Q: What does DFT (r2SCAN) give for copper gallium diselenide (space group Pmn21) (biaxial ε∥ = +2%, (100) plane)?
A: The electronic DOS in a window of about ±0.2 eV centered on the Fermi energy is 0.028 states/eV per atom.

Task: estimate the HSE06@PBE result for Mg3Hg3Se5S (space group Cm) (+1.5% biaxial strain in the (001) plane).
Answer: calculated energy band gap 1.06 eV

Task: estimate the DFT-PBE result for Al6Sb5As (space group Pm).
Answer: effective mass of electrons 0.15 mₑ

Task: estimate the PBE+D3(BJ) result for Cd2SeTe (space group R3m).
Answer: heat of formation -0.42 eV per atom

Q: What does DFT-PBE give for alpha-germanium nitride (biaxial ε∥ = -2.4%, (0001) plane)?
A: The calculated energy band gap is 2.44 eV.

Q: What does PET-OMAD-S (machine-learned potential) give for ZnAl2Se4 (space group Aem2)?
A: The heat of formation is -0.78 eV per atom.

Task: estimate the DFT-PBE result for NaCrSe2 (space group C2/m) (remark: not the ground state).
Answer: density 4.607 g/cm³, mean nearest-neighbor separation 2.674 Å, lattice parameter a 6.457 Å, unit-cell parameter b 3.771 Å, cell parameter along the c axis 7.237 Å and β (conventional cell) 107.7 °

Q: What does DFT (r2SCAN) give for HfTa3C4 (space group Pm-3m) (2.5 GPa) (remark: without LO-TO splitting)?
A: The top zone-centre optical mode is 663 cm-1.

Q: What does PET-MAD-S 1.6 (machine-learned potential) give for Ag2In2SeS3 (space group C2)?
A: The Voigt–Reuss–Hill shear modulus is 11.03 GPa, the E_Hill is 30.84 GPa, the VRH Poisson's ratio is 0.398, the polycrystalline longitudinal sound velocity is 3.582 km s⁻¹, the transverse wave speed cT in a polycrystalline solid is 1.473 km s⁻¹ and the Debye temperature from elastic wave velocities is 169.0 K.

Task: estimate the MACE-MPA-0 (machine-learned potential) result for PtNiCu2 (space group R-3m).
Answer: lowest ω_opt(Γ) (< 0 if imaginary) 62.63 cm-1

Q: What does DFT-PBEsol give for Cu2GaInO4 (space group P-3m1) (remark: doubtful)?
A: The total (electronic + ionic) dielectric constant is 10.1.

Task: estimate the DFT-PBEsol result for Au3Cd3AlAs (space group Pmm2).
Answer: mean atomic volume 18.4 Å^3/atom

Q: What does PET-OMAD-S (machine-learned potential) give for Ca5Ge3H (space group I4/mcm)?
A: The heat of formation is -0.68 eV per atom.

Task: estimate the SevenNet-0 (machine-learned potential) result for PdAgCu2 (space group P4/mmm) (biaxial ε∥ = -0.75%, (001) plane).
Answer: strain energy 0.361 meV per atom and mean biaxial stress (tension positive) -0.553 GPa

Q: What does MACE-MPA-0 (machine-learned potential) give for Lu2SSe2 (space group P-6m2)?
A: The mean atomic volume is 28.5 Å^3/atom.

Q: What does SevenNet-l3i5 (machine-learned potential) give for InAlAsSb (space group R3m)?
A: The mean atomic volume is 29.9 Å^3/atom.

Q: What does DFT-PBEsol give for InGa2AlO6 (space group R3) (+2.4% biaxial strain in the (0001) plane, other dimensions held) (remark: doubtful)?
A: The harmonic mean of the directional hole effective masses is 1.692 mₑ.

Q: What does DFT-PBEsol give for AuAlF4 (space group Cmmm)?
A: The heat of formation is -2.33 eV per atom.

In the lab, unstrained GaN (zinc blende, F-43m) shows an electronic permittivity of 5.35 (single crystal, 300 K).
Task: estimate the DFT-PBE result for zincblende gallium nitride (+1.5% axial strain in the [111] direction).
Answer: lowest ω_opt(Γ) (< 0 if imaginary) 496.2 cm-1 and ε∞ (isotropic average) 6.255

Q: What does MACE-MPA-0 (machine-learned potential) give for Cd4SSe3 (space group Cm)?
A: The mean atomic volume is 29.2 Å^3/atom.

Q: What does PBE+D3(BJ) give for WMoS2Se2 (space group P3m1) (at 1.5 GPa)?
A: The harmonic mean of the directional hole effective masses is 0.739 mₑ.

Task: estimate the DFT (r2SCAN) result for Cd3SnTe4 (space group I4/mmm) (remark: doubtful).
Answer: energy relative to the ordered P4/mmm structure -7.949 meV per atom

Task: estimate the PET-OMAD-S (machine-learned potential) result for zincblende gallium antimonide (+1.5% axial strain in the [111] direction).
Answer: lowest ω_opt(Γ) (< 0 if imaginary) 209.6 cm-1

Task: estimate the DFT-PBEsol result for AsAl2BN4 (space group Cm).
Answer: mean atomic volume 9.4 Å^3/atom

Task: estimate the optB86b-vdW result for cubic LaAlO3 (space group Pm-3m) (-1% biaxial strain in the (001) plane).
Answer: strain energy 2.912 meV per atom and mean biaxial stress (tension positive) -4.102 GPa

Task: estimate the CHGNet 0.3.0 (machine-learned potential) result for CuO (space group P42/mmc) (+1.2% uniaxial strain along [001]).
Answer: strain energy 0.752 meV per atom and applied uniaxial stress (σ > 0 for tension) 2.094 GPa

Task: estimate the SevenNet-l3i5 (machine-learned potential) result for CoNi2Cu (space group P2/m).
Answer: mean atomic volume 11.1 Å^3/atom

Task: estimate the DFT-PBE result for Ga3AlP4 (space group Cm) (+1.5% biaxial strain in the (001) plane).
Answer: largest P–ligand distance in the first coordination shell 2.414 Å and perpendicular strain ε⊥ along the (001) normal -1.026 %

Q: What does DFT-PBEsol give for Li2PtGa (space group F-43m) (+3% biaxial strain in the (110) plane, other dimensions held)?
A: The calculated energy band gap is 0.00 eV.

Task: estimate the r²SCAN+D3(BJ) result for Al3B5Si (space group Amm2).
Answer: electronic DOS in a window of about ±0.2 eV centered on the Fermi energy 0.171 states/eV per atom

Task: estimate the DFT-PBEsol result for Ti4IrNi3 (space group P4/mmm).
Answer: electronic DOS in a window of about ±0.2 eV centered on the Fermi energy 1.272 states/eV per atom

Q: What does DFT-PBE give for Pb6SSe2Te3 (space group C2)?
A: The heat of formation is -0.46 eV per atom.